Pb₂BO₃Br (P321, No. 150) by SevenNet-0 (machine-learned potential) => Voigt–Reuss–Hill shear modulus 11.03 GPa, Young's modulus E in the Hill approximation 29.24 GPa, single-crystal elastic constant C11 62.08 GPa, single-crystal elastic constant C12 36.68 GPa, single-crystal elastic constant C13 11.79 GPa, single-crystal elastic constant C33 32.21 GPa
In2GaBSb2As2 (Pmm2) by HISS => mean atomic volume 25.3 Å3/atom
SrIrAs (P6₃/mmc, No. 194) by HSE12s => mean atomic volume 23.1 Å3/atom
SiGeN2O (P1), +0.75% biaxial strain in the (001) plane by LMBJ => calculated smallest direct gap 5.273 eV